Calculated properties

Formula; Symmetry; Method; Remark; Magnetic moment [Bohr magnetons per atom]
PdB₂S₄; I4/m, tetragonal; r2SCAN+rVV10; -; 0.00
Fe₃Al₂Si₃O₁₂; Cc, monoclinic; r2SCAN+U; the magnetic order is undecided; 0.00
ErCuSi; P63/mmc; DFT (r2SCAN); 4f moments left out; 0.00
FeCrO(PO4); C2/c; r2SCAN+U; -; 0.00
Tl₅Ni₂Cl₉; C2/m, monoclinic; r2SCAN+U; -; 0.00
PdSeCl; P1̄, triclinic; r2SCAN+rVV10; -; 0.00
RbAgI2; Cmcm; DFT (r2SCAN); -; 0.00
vulcanite (CuTe); Pmmn; DFT (PBEsol); -; 0.00
Sc₂Al; I4/mcm, tetragonal; DFT (r2SCAN); -; 0.42
WO3; P212121; r2SCAN+D4; -; 0.00
EuRh₄As₃; P4/mmm, tetragonal; DFT (r2SCAN); -; 0.88
Li₂Co₂(SO₄)₃; Fmm2, orthorhombic; r2SCAN+U; -; 0.00